Within r2SCAN+rVV10, C11H15N5O3S in P2_1 is found to have a distance to the next valence band of 0.01 eV.
ordered K0.25Na0.75Br in Cmmm was studied in r2SCAN+rVV10, where its distance to the next valence band equals 0.00 eV.
Within r2SCAN+rVV10, Br3 I1 Ta1 in Immm is found to have a distance to the next valence band of 0.20 eV.
Within r²SCAN, Ba3SrMg2Te2O12 in R3m is found to have a distance to the next valence band of 0.01 eV.
Within r2SCAN+rVV10, KTmSe2 in R-3m is found to have a distance to the next valence band of 0.00 eV.
Li1 O8 Sb3 in P2_1/c was studied in r²SCAN, where its distance to the next valence band equals 0.18 eV.
CaCF in C2/m was studied in r²SCAN, where its distance to the next valence band equals 0.31 eV.
Er1 Na3 Sb2 Te6 in C2/m was studied in r2SCAN+rVV10, where its distance to the next valence band equals 0.44 eV.
Within r2SCAN+rVV10, Cs2 La1 Nd1 Se4 in P2/m is found to have a distance to the next valence band of 0.00 eV.
Ca2PdCl8 in C2/m was studied in r2SCAN+rVV10, where its distance to the next valence band equals 0.01 eV.
K1 O13 P4 Ta1 in P2_12_12_1 was studied in r²SCAN, where its distance to the next valence band equals 0.00 eV.
Within r2SCAN+rVV10, ZnAu2(CN)8·8H2O in P-1 is found to have a distance to the next valence band of 0.44 eV.
CuNbF6 in R-3 was studied in r²SCAN, where its distance to the next valence band equals 0.00 eV.
Ag2 Cl2 Cu1 F1 in Cmc2_1 was studied in r2SCAN+rVV10, where its distance to the next valence band equals 0.10 eV.
Within r2SCAN+rVV10, Br6 Cs1 Pb2 Tl1 in R3 is found to have a distance to the next valence band of 0.83 eV.
F4 H2 Mg1 in Fddd was studied in r²SCAN, where its distance to the next valence band equals 0.07 eV.
Cs2 Hf1 Tb2 Te6 in C2/m was studied in r2SCAN+rVV10, where its distance to the next valence band equals 0.00 eV.
C1 O3 Sn1 in Pnma was studied in r2SCAN+rVV10, where its distance to the next valence band equals 0.00 eV.
Mg3 O6 Te1 in P2_1/c was studied in r²SCAN, where its distance to the next valence band equals 0.00 eV.
Ca1 O11 Ti5 in Pnma was studied in r²SCAN, where its distance to the next valence band equals 0.00 eV.
B2 NaCl was studied in r²SCAN, where its distance to the next valence band equals 1.69 eV.
Within r2SCAN+rVV10, Cl6 Fr2 K1 Tl1 in Fm-3m is found to have a distance to the next valence band of 0.00 eV.
Within r2SCAN+rVV10, As1 Ga1 In1 P1 in R3m is found to have a distance to the next valence band of 0.00 eV.
Cu1 Dy2 S4 Tl1 in Cmcm was studied in r²SCAN, where its distance to the next valence band equals 0.00 eV.